When Hf3TaSe8 (P-3m1) is calculated with r²SCAN+D3(BJ), the electronic density of states near the Fermi level (within about 0.4 eV) is 0.235 states/eV per atom.
When a neutral missing hafnium atom (VHf) (site 1 of 2) in Hf₂Zr₂NbS₁₀ (P3m1) (45-atom cell, μi = μi(pure element)) is calculated with r²SCAN+D3(BJ), the formation enthalpy is 7.95 eV.
We ran HSE06 on phosphorus on the selenium site (PSe) in ordered InTe₀.₅Se₀.₅ (R3̄m) (25% P-doped) (remark: doubtful) and found that its electronic density of states near the Fermi level (within about 0.4 eV) is 0.345 states/eV per atom.
When sodium on the calcium site (NaCa) in CaHfPd₆ (P4/mmm) (sublattice concentration 1/4) is calculated with HSE06, the electronic density of states near the Fermi level (within about 0.4 eV) is 0.332 states/eV per atom.
When the (110) surface plane of zinc-blende InP (d_slab = 10.4 Å) is calculated with WC, the VBM depth below vacuum is 5.14 eV. As measured, the (110) surface of InP (F-43m) has an ionisation energy of 5.69 eV ((110) face, photothreshold).
When a neutral Ca vacancy in Ca2YAu3 (Cmmm) (24-atom cell) is calculated with HSE06, the electronic density of states near the Fermi level (within about 0.4 eV) is 0.568 states/eV per atom.
When TaRhGe (Pnma) is calculated with PBEsol, the calculated band gap is 0.00 eV.
We ran HSE12s on the (110) surface plane of PdNi₂Sn₄ (C2/m) (d_slab = 11.6 Å) and found that its calculated band gap is 0.00 eV.